Calculated properties

bare Ta(110), surface Ta atom (bonded to 10 Ta, and to C of the adsorbate; 0.1 Å above the adsorbate-free surface's top heavy atom) beside reacted acetic acid (split into C2H3O (on Ta) and OH (on Ta)), coverage 0.81 per nm²; PBEsol ΔSCF on r2SCAN+rVV10 geometries (remark: other products may be lower); Fermi-referenced Ta 4f7/2 XPS binding energy calibrated to a single measured peak 22.13 eV; Ta 4f7/2 core-level shift with respect to the substrate line 0.57 eV
CH$_{2}$=NH(g) dissociating to H$_{2}$CN(g) and H(g), parent molecule: methanimine; PBE0-D3(BJ)//ωB97X-D3(BJ) (remark: not checked against measurements); ΔE$_{diss}$(0 K) 3.57 eV
gas-phase EI fragmentation MoOS$_{2}$ + e⁻ → [MoS$_{2}$]⁺ + O + 2e⁻; ωB97M-V//ωB97X-D3(BJ) (remark: not checked against measurements); 0 K thermochemical limit for the reaction 13.76 eV
a-HfO$_{2}$ with a surface OH coverage of 6.7 per nm², trimethylindium adsorbed, 1.19 nm² cell; transition-state theory on ωB97M-V//r2SCAN+rVV10 (remark: not checked against measurements; one patch of a glass that a learned potential made); Arrhenius E$_{des}$ for intact molecular desorption at 250 °C 1.15 eV; log10 of the molecular desorption rate constant in s⁻¹ at 150 °C 4.5; log10 of the molecular desorption rate constant in s⁻¹ at 250 °C 7.2; log10 of the molecular desorption rate constant in s⁻¹ at 350 °C 8.9; log10 of the molecular desorption rate constant in s⁻¹ at 450 °C 10.2
4H-silicon carbide [P6$_{3}$mc, No. 186], O in an interstitial position, 4H polytype, charge +1, spin 1/2, about Cs symmetry, nucleus: Si with 4 C at 1.81 to 1.87 Å, 1.81 Å from the atom with the most spin, mean of 2 alike; r2SCAN on HSE06 geometries (remark: the isotropic part lacks core polarization); isotropic part of the ²⁹Si hyperfine tensor 35.4 MHz; ²⁹Si dipolar hyperfine coupling T (A∥ = a$_{iso}$ + 2T) 1.51 MHz
reaction RuCp2* + O* → Ru(cyclo[CCHCHCHCH])(Cp)* + OH* on Ru(0001); r2SCAN+rVV10//rev-vdW-DF2 (remark: this method puts whole depositions too far uphill); ΔE$_{r}$ (each adsorbed species calculated separately) -1.76 eV
reaction RuO$_{2}$I$_{2}$(g) → RuO$_{2}$I(g) + I(g); PBE0-D3(BJ)//ωB97X-D3(BJ) (remark: not checked against measurements); ΔE$_{diss}$(0 K) 1.63 eV
Sc-doped polar orthorhombic HfO$_{2}$ (Pca2₁) with Sc on 6.25% of cation sites and charge-compensating vacancies on 1.56% of O sites, (111) film at -3% biaxial strain, one quasi-random Hf30Sc2O63 cell, single domain, axis 1 the long one and 3 along the polarization as counted from fluorite; PBEsol (remark: not checked against measurements); piezoelectric coefficient e$_{33}$ -1.75 C/m2; piezoelectric coefficient e$_{31}$ -0.79 C/m2; piezoelectric coefficient e$_{32}$ -1.48 C/m2; piezoelectric coefficient e$_{15}$ -0.06 C/m2; piezoelectric coefficient e$_{24}$ 0.75 C/m2
bare TiN(100) slab, reaction Ru(chd)(CO)3 → Ru(chd)(CO)2* + CO* (Ru(chd)(CO)3 = tricarbonyl(1,3-cyclohexadiene)ruthenium) at a full inhibitor layer of pyridine (bound by pyridine → C5H4N* + ½ H2; 4.5 per nm²), less one molecule per cell,, 1.78 nm² cell; r2SCAN+rVV10 (remark: not checked against measurements); transition-state level, with the zero of energy at the separated reactants 1.06 eV; reaction barrier from the adsorbed state 1.63 eV; TS energy on the inhibited surface relative to that on the uninhibited surface, each at its best site 1.99 eV; reaction energy from the separated reactants to the adsorbed products 0.17 eV
AlN (wurtzite), Li content 4.17% and Ti content 8.33% of cation sites, stress-free, one quasi-random Al42Ti4Li2N48 cell; r2SCAN+rVV10 (remark: this method missed its lab check); kt² 8.2 %
clean (111) facet of Cu, reaction CHO2* + H2O → HCOOH + OH* at a full inhibitor layer of HCOOH (bound by HCOOH → CHO2* + ½ H2; 6.7 per nm²), 1.48 nm² cell; RPBE//r2SCAN+rVV10 (remark: r2SCAN+rVV10 missed its lab check on layers' densities and losses; includes a rearrangement of the surface); reaction barrier from the adsorbed state 0.14 eV
magnesium oxide, B–B defect pair (B$_\text{Mg}$–B$_\text{Mg}$), charge 0, C2 symmetry, local vibrational mode: the 3rd highest of 6, shared by the defect's B and B; r²SCAN (remark: its lab check passed, but had no case like this; the structure may be metastable in r2SCAN); ν$_{harm}$ 827 cm^-1; harmonic wavenumber ω for the doubly ¹⁰B-substituted defect (¹¹B₂ → ¹⁰B₂) 850 cm^-1